## rhombohedral KH3F4 in R-3c, (11-20) surface
r2SCAN+rVV10 results
surface energy: 0.3 J/m²

## monoclinic BiHf2 in C2/m
r2SCAN+rVV10 results
ρ: 13.08 g/cc
energy relative to the most stable decomposition products: 67 meV atom⁻¹
atomisation energy per atom: 5.48 eV per atom
Fermi-level density of states: 0.68 per eV per atom

## Ni2Ga2Ge in P-3m1, (01-11) surface
RPBE results
DFT (RPBE) adsorption energy for C*: 3.83 eV
CH3 adsorption energy using the revised PBE functional of Hammer, Hansen and Nørskov: 0.52 eV
difference in adsorption energy (C minus CH3) calculated with the RPBE functional: 3.30 eV

## tetragonal Pt2BaSi2 in I4/mmm
r²SCAN results
ρ: 8.94 g/cc
atomisation energy per atom: 5.40 eV per atom
Fermi-level density of states: 0.445 per eV per atom

## tetragonal Sn2Pt5Ir in I4mm, (114) surface
r²SCAN results
surface energy: 1.2 J/m²

## MgGa2GeO6 in R3
r2SCAN+rVV10 results
DOS effective mass of electrons m_de: 0.30 m_0
effective electron mass m_n* in the direction of lowest mass: 0.31 m_0
largest principal value of the conduction-band effective mass tensor: 0.31 m_0
splitting between the lowest and next conduction bands at the conduction band minimum: 3.83 eV
hole density-of-states effective mass: 7.95 m_0
m_h* along the lightest direction: 2.56 m_0

## Li2PbZrF8 in I-4
r²SCAN results
volume: 12 Å³ per atom

## tetragonal Cu2ScGeSi in I4mm
r²SCAN results
formation enthalpy: -0.5 eV per atom